{"formula": "Si4O5N2/Si(001)", "case": "Si dangling bond (backed by three Si, a model of the Pb1 centre) near the interface, 1.0 Å into the Si from interface 2, total charge -1, reaction: Si-H → bare Si + H in a nearby bond", "xc": "r²SCAN + transition-state theory with a kT/h prefactor", "remark": "one path at one site in one model; the products have a lower arrangement; a carrier stays in the bands, so the reacting atoms have another charge; the same calculation in HSE06 missed its lab check", "log10 of the ZPE-corrected reverse rate constant in s⁻¹ at 125 °C": 9.3, "log10 of the ZPE-corrected reverse rate constant in s⁻¹ at 400 °C": 11.0}